{"formula": "AgTaS3", "sg": "Cmcm", "case": "neutral Ag-on-Ta antisite, 30-atom cell, from the pure elements", "xc": "DFT-PBE", "E_form [eV]": 4.89}
{"formula": "L11 PtCu", "sg": "R-3m", "case": "Va_Pt^0 defect, platinum-rich, 32 atoms/cell", "xc": "DFT-PBE", "E_form [eV]": 1.80}
{"formula": "In2GaAl2P5", "sg": "Cm", "case": "In_Al^0 defect (site 1 of 2), vs. pure elements, 30 atoms/cell", "xc": "DFT-PBEsol", "E_form [eV]": 0.70}
{"formula": "Sn2S2TeSe", "sg": "P3m1", "case": "Va_Sn^0 defect (site 4 of 4), vs. pure elements, 36 atoms/cell", "xc": "PET-OMat-S (machine-learned potential)", "remark": "doubtful: it includes the strain energy of another functional's geometry", "E_form [eV]": 0.68}
{"formula": "GaAl6BP8", "sg": "P-42m", "case": "Va_P^0 defect (next to 1 B), vs. pure elements, 32 atoms/cell", "xc": "DFT (LDA)", "remark": "doubtful: it includes the strain energy of another functional's geometry", "E_form [eV]": 3.69}
{"formula": "MgGeO3", "sg": "C2/m", "case": "neutral O vacancy (next to 3 Ge and 1 Mg), 30-atom cell, from the pure elements", "xc": "MACE-MPA-0 (machine-learned potential)", "E_form [eV]": 4.32}
{"formula": "WMoB4", "sg": "P-3m1", "case": "neutral Mo vacancy, 48-atom cell, from the pure elements", "xc": "DFT-PBE", "remark": "doubtful: it includes the strain energy of another functional's geometry", "E_form [eV]": 2.78}
{"formula": "Cd2HgZn2S5", "sg": "R3m", "case": "Va_Cd^0 defect (site 2 of 2), vs. pure elements, 30 atoms/cell", "xc": "DFT-PBEsol", "E_form [eV]": 3.47}
{"formula": "AuBe", "sg": "P213", "case": "Be_Au^0 defect, beryllium-rich, 32 atoms/cell", "xc": "DFT-PBEsol", "remark": "doubtful", "E_form [eV]": 0.29}
{"formula": "In5As2Sb3", "sg": "Cm", "case": "Va_In^0 defect (site 5 of 5), vs. pure elements, 30 atoms/cell", "xc": "r2SCAN+D3(BJ)", "remark": "doubtful: it includes the strain energy of another functional's geometry", "E_form [eV]": 3.04}
{"formula": "NbMoSe3Te", "sg": "P3m1", "case": "Va_Se^0 defect (site 2 of 3), vs. pure elements, 24 atoms/cell", "xc": "r2SCAN+D3(BJ)", "E_form [eV]": 2.63}
{"formula": "Ta2TiC3", "sg": "P-3m1", "case": "Va_C^0 defect (next to 6 Ta), vs. pure elements, 24 atoms/cell", "xc": "PET-OMAD-S (machine-learned potential)", "E_form [eV]": 0.69}
{"formula": "Cd2Zn4Se3Te3", "sg": "P3m1", "case": "Va_Te^0 defect (site 1 of 3), vs. pure elements, 36 atoms/cell", "xc": "DFT-PBEsol", "E_form [eV]": 3.12}
{"formula": "Al4PAsSb2", "sg": "P1", "case": "Sb_P^0 defect, vs. pure elements, 32 atoms/cell", "xc": "DFT-PBEsol", "E_form [eV]": 0.66}
{"formula": "body-centered tetragonal zinc oxide", "case": "Zn_i^0 defect, in-plane strain: +3% biaxial, plane: (001), cell size: 32 atoms, μ_O at the O-rich limit", "xc": "DFT-r2SCAN", "E_form [eV]": 5.68}
{"formula": "RhIr3O8", "sg": "P2/m", "case": "neutral N interstitial, 24-atom cell, from the pure elements", "xc": "DFT-PBE", "E_form [eV]": 3.95}